DFT results

Formula  Case  Theory  Remark  ΔE vs. 0.5 SrTiO3 (perovskite) + 0.5 SrZrO3 (perovskite) [meV per formula unit]
periodic (110) heterostructure of alternating SrTiO3 and SrZrO3 perovskite layers  repeating sequence of 2 then 2 cation planes, unstressed cell  LDA  not checked against measurements  92.0